DFT results

Crystal  Space group  Case  Method  Remark  Result
one Hf atom on free-standing pristine monolayer h-BN  -  where it lands  r²SCAN+rVV10  -  QTAIM charge of Hf 0.41 e; Hirshfeld atomic spin moment, Hf 1.26 μB; net magnetic moment (spin) 2 μB; shortest Hf-N distance 2.54 Å; shortest Hf-B distance 2.56 Å
a-HfO2 with OH coverage of 6.7 nm⁻²  -  Hf atom (in C8H25HfN4; bonded to 4 N, and to 2 O of the surface) of reacted Hf(NMe2)4 (turned into C8H25HfN4 (with H from the slab, on Hf and O)), areal coverage of 0.84 per square nanometer  r²SCAN on r²SCAN+rVV10 geometries  one small patch, and a learned potential made the glass; other products may be lower  ground-state Bader charge of Hf 2.51 e; QTAIM charge of Hf in the presence of the core hole, including the hole's charge 2.53 e; ΔN_Bader of the adsorbate (core-hole state minus ground state, overestimates charge transfer) 0.23
one Hf atom on free-standing monolayer 1H-WS2 with two S vacancies, one in each face and as close as they can be  -  where it lands  r²SCAN+rVV10  -  QTAIM charge of Hf 1.29 e; Hirshfeld atomic spin moment, Hf 0.00 μB; net magnetic moment (spin) 0 μB; shortest Hf-W distance 2.66 Å
amorphous HfO2 between Pt(111) electrodes  -  Hf atom (bonded to 7 O at 2.07 to 2.37 Å; 5.5 Å into the amorphous HfO2 from the electrode's outer plane) in a stack  r²SCAN  one small model of the interface; the stack has a lower, rebuilt form  ground-state Bader charge of Hf 2.73 e; electron gain on the core-hole atom in bands within about 1 eV of the Fermi level 0.06
SiC  P6_3mc  substitutional Hf on the Si site at the (6,2) double Shockley stacking fault on the (0001) plane, 4H, Zhdanov sequence towards the Si face, q = 0  r²SCAN (VASP)  -  Bader charge of Hf at the site nearest the fault plane 2.0 e; minimum Hf–C separation for the site nearest the fault plane 2.087 Å; off-center displacement of Hf at the site closest to the fault plane 0.01 Å; hafnium Bader net charge away from the fault (bulk-like site) 2.0 e; minimum Hf–C distance far from the fault plane 2.092 Å; off-site shift Δr(Hf) at a site remote from the fault 0.06 Å
Ir  Fm-3m  vacancy-assisted Hf migration, Ir-site substitutional–vacancy pair, vacancy also on the Ir site  r²SCAN  -  Bader atomic charge of hafnium in the transition-state configuration 1.88 e; local magnetic moment on Hf in the transition state 0.0 μB; V_rel (saddle point) 3.0 Å3; d_min(Hf-Ir) at the TS 2.67 Å
uncovered (110) face of tungsten  -  Hf atom (bonded to 4 O, and to W of the surface) of intact adsorbed Hf(OMe)4, areal coverage of 0.88 per square nanometer  r²SCAN on r²SCAN+rVV10 geometries  -  ground-state Bader charge of Hf 2.14 e; QTAIM charge of Hf in the presence of the core hole, including the hole's charge 1.81 e; ΔN_Bader of the adsorbate (core-hole state minus ground state, overestimates charge transfer) 1.17
hydroxylated m-ZrO2(-111) slab with 4.5 bridge-bonded OH per nm² of surface  -  Hf atom (in Cl2HHfO; bonded to O and 2 Cl, and to 3 O of the surface) of the adsorbed product of the step O-HfCl3* + H2O → O-HfCl2(OH)* + HCl (earlier: HfCl4 binds at O-H and loses Cl as HCl), areal coverage of 0.75 per square nanometer  r²SCAN on r²SCAN+rVV10 geometries  the product may have lower forms  ground-state Bader charge of Hf 2.52 e; QTAIM charge of Hf in the presence of the core hole, including the hole's charge 2.61 e; ΔN_Bader of the adsorbate (core-hole state minus ground state, overestimates charge transfer) 0.51
clean (0001) surface of β-Si3N4  -  Hf atom (bonded to 9 N of the surface) of the adsorbed product of the step HfCl3* → HfCl2* + Cl* (earlier: HfCl4 dissociates at its bond to Cl), areal coverage of 0.67 per square nanometer  r²SCAN on r²SCAN+rVV10 geometries  the surface is metastable, as it has a lower form; the product may have lower forms; less sure, as electrons probably drifted into a level that the hole pulls down  QTAIM charge of Hf in the presence of the core hole, including the hole's charge 2.26 e; ΔN_Bader of the adsorbate (core-hole state minus ground state, overestimates charge transfer) 0.97
monoclinic HfO2(010) between W(110) electrodes  -  Hf atom (bonded to 4 O at 2.03 to 2.17 Å and 3 W at 3.03 to 3.61 Å; 3.0 Å into the monoclinic HfO2(010) from the electrode's outer plane) in a stack  r²SCAN  one small model of the interface  ground-state Bader charge of Hf 2.28 e; electron gain on the core-hole atom in bands within about 1 eV of the Fermi level 0.66
SiO2(101) (α-cristobalite, 4.9 NH2 nm⁻²)  -  Hf atom (in C9H24HfN3; bonded to 3 N, and to 2 N of the surface) of the adsorbed product of the step N-H* + Hf(NEtMe)4 → N-Hf(NEtMe)3* + HNEtMe, areal coverage of 0.61 per square nanometer  r²SCAN on r²SCAN+rVV10 geometries  one of several forms of this termination; the surface is metastable, as it has a lower form; the product may have lower forms  ground-state Bader charge of Hf 2.38 e; QTAIM charge of Hf in the presence of the core hole, including the hole's charge 2.38 e; ΔN_Bader of the adsorbate (core-hole state minus ground state, overestimates charge transfer) 0.26
uncovered (0001) face of ruthenium  -  Hf atom (bonded to 4 N, and to Ru of the surface) of intact adsorbed Hf(NMe2)4, areal coverage of 0.99 per square nanometer  r²SCAN on r²SCAN+rVV10 geometries  -  ground-state Bader charge of Hf 2.19 e; QTAIM charge of Hf in the presence of the core hole, including the hole's charge 2.00 e; ΔN_Bader of the adsorbate (core-hole state minus ground state, overestimates charge transfer) 0.98
single Hf adatom on freestanding monolayer graphene with a divacancy edged by 4 alternating N and O dopants  -  relaxed adsorption geometry  r²SCAN+rVV10  -  QTAIM charge of Hf 2.34 e; Hirshfeld atomic spin moment, Hf 0.00 μB; net magnetic moment (spin) 0 μB; shortest Hf-O distance 1.96 Å; shortest Hf-N distance 2.06 Å; shortest Hf-C distance 2.28 Å
Ta  Im-3m  Hf on Ta's site at the top of the slip by 1/2[1-11] on (110)  r²SCAN  -  Bader charge of Hf at the site nearest the fault plane 0.87 e; nearest-neighbour distance of Hf at the site closest to the fault plane 2.903 Å; hafnium Bader net charge away from the fault (bulk-like site) 0.94 e; shortest bond length of Hf in the bulk-like region away from the fault 2.92 Å; V_rel (far from the fault) 3.4 Å3
(001)-oriented monoclinic HfO2 between two (111)-oriented TiN electrodes  -  Hf atom (bonded to 6 O at 1.99 to 2.36 Å; 2.7 Å into the monoclinic HfO2(001) from the electrode's outer plane) in a stack  r²SCAN  one small model of the interface  ground-state Bader charge of Hf 2.53 e; electron gain on the core-hole atom in bands within about 1 eV of the Fermi level 0.69
HfZrO4  Pc  interstitial N, polar orthorhombic phase, Hf and Zr in alternate (001) planes, charge -3, on the O site with 2 Zr at 2.04 to 2.16 Å and 1 Hf at 2.13 Å  r²SCAN  metastable, as the same atoms form a lower defect  q_Bader(Hf) for one atom 3.1 Å from the defect center 2.63 e; q_Bader(Hf) for one atom 3.2 Å from the defect center 2.61 e; q_Bader(Zr) for one atom 3.3 Å from the defect center 2.66 e; q_Bader(O) for one atom 3.3 Å from the defect center -1.29 e; mean Bader charge per atom for 2 O atoms lying 3.4 Å from the defect center -1.31 e; q_Bader(O) for one atom 4.1 Å from the defect center -1.35 e
uncovered (110) face of molybdenum  -  Hf atom (bonded to 4 O, and to Mo of the surface) of intact adsorbed Hf(OMe)4, areal coverage of 0.89 per square nanometer  r²SCAN on r²SCAN+rVV10 geometries  -  ground-state Bader charge of Hf 2.15 e; QTAIM charge of Hf in the presence of the core hole, including the hole's charge 1.82 e; ΔN_Bader of the adsorbate (core-hole state minus ground state, overestimates charge transfer) 1.16
RuAl  Pm-3m  substitutional Hf on the Al site at the [001](110) unstable stacking fault  r²SCAN  this method probably overstates the magnetism  Bader charge of Hf at the site nearest the fault plane 1.60 e; nearest-neighbour distance of Hf at the site closest to the fault plane 2.528 Å; hafnium Bader net charge away from the fault (bulk-like site) 1.62 e; shortest bond length of Hf in the bulk-like region away from the fault 2.656 Å
InGaZnO4  P2/m  Ga vacancy defect neighboring a Hf atom occupying an In lattice site, Ga and Zn ordered in rows, charge -2, on the In site with 6 O at 2.15 to 2.21 Å, atom: Hf with 7 O at 1.97 to 2.41 Å, part of the defect  r²SCAN  -  ground-state Bader charge of Hf 2.62 e
non-crystalline HfO2 confined between the (001) faces of two Ti3AlC electrodes  -  Hf atom (bonded to 5 O at 2.05 to 2.26 Å, 1 Al at 3.07 Å and 1 Ti at 3.16 Å; 2.1 Å into the amorphous HfO2 from the electrode's outer plane) in a stack  r²SCAN  one small model of the interface; the stack's own moments are left out  ground-state Bader charge of Hf 1.89 e; electron gain on the core-hole atom in bands within about 1 eV of the Fermi level 0.81
bare Si(111), with adatoms and rest atoms (2×2)  -  Hf atom (in Cl3Hf; bonded to 3 Cl, and to 2 Si of the surface) of reacted HfCl4 (split into Cl3Hf (on Si) and Cl (on Si)), areal coverage of 0.65 per square nanometer  r²SCAN on r²SCAN+rVV10 geometries  the real surface's full reconstruction is left out; other products may be lower; less sure, as electrons probably drifted into a level that the hole pulls down  QTAIM charge of Hf in the presence of the core hole, including the hole's charge 1.83 e; ΔN_Bader of the adsorbate (core-hole state minus ground state, overestimates charge transfer) 0.80
pristine GaAs(110)  -  Hf atom (in C6H18HfN3; bonded to 3 N, and to 2 As of the surface) of the adsorbed product of the step Hf(NMe2)4 → Hf(NMe2)3* + NMe2*, areal coverage of 0.74 per square nanometer  r²SCAN on r²SCAN+rVV10 geometries  the product may have lower forms  ground-state Bader charge of Hf 2.18 e
orthorhombic Hf0.5Zr0.5O2 sandwiched between W(001) electrodes  -  Hf atom (bonded to 4 O at 2.08 to 2.24 Å and 1 W at 2.80 Å; 2.5 Å into the orthorhombic Hf0.5Zr0.5O2 from the electrode's outer plane that the polarization points towards) in a stack  r²SCAN  one small model of the interface  ground-state Bader charge of Hf 2.02 e; electron gain on the core-hole atom in bands within about 1 eV of the Fermi level 0.69